Ca5P3 [P6_3/mcm] by r2SCAN => DOS at the Fermi level 0.053 per eV per atom
NbNiRu [Amm2] by r2SCAN => DOS at the Fermi level 0.60 per eV per atom
Hf3ZrZn2 [P4/mmm] by r2SCAN => DOS at the Fermi level 0.65 per eV per atom
Bi2InPd5 [I4/mmm] by r2SCAN => DOS at the Fermi level 0.33 per eV per atom
IrBiS2 [R-3m] by r2SCAN => DOS at the Fermi level 0.16 per eV per atom
Sr2FeHfO6 [Fm-3m] by r²SCAN+U => DOS at the Fermi level 0.13 per eV per atom
Ag3Pt [R-3m] by r2SCAN => DOS at the Fermi level 0.33 per eV per atom
RuV2Hf2 [I4/mmm] by r2SCAN => DOS at the Fermi level 0.55 per eV per atom
Co4MgSc5 [P4/mmm] by r2SCAN => DOS at the Fermi level 0.37 per eV per atom
Ag2SiTe3 [Imm2] by r²SCAN+rVV10 => DOS at the Fermi level 0.12 per eV per atom
SnIn12Ca3 [P4/mmm] by r2SCAN => DOS at the Fermi level 0.46 per eV per atom
AlPdRhNi [F-43m] by r2SCAN => DOS at the Fermi level 0.59 per eV per atom
ZnNiCoSc [F-43m] by r2SCAN => DOS at the Fermi level 0.32 per eV per atom
Y5Pd2In [I4/mcm] by r2SCAN => DOS at the Fermi level 0.95 per eV per atom
RuCePO [P4/nmm] by r2SCAN => DOS at the Fermi level 0.64 per eV per atom
Y2PdGa6 [P-3m1] by r2SCAN => DOS at the Fermi level 0.38 per eV per atom